Crystal  Symmetry  Method  Density [g/cm3]  Energy relative to the most stable decomposition products [meV per atom]  E_coh [eV per atom]  Density of states at the Fermi level [per eV per atom]
TiMoN  P4/nmm  DFT (r2SCAN)  7.41  116  6.21  0.52
YNiGa4  Cmcm  DFT (r2SCAN)  7.02  8  3.92  0.30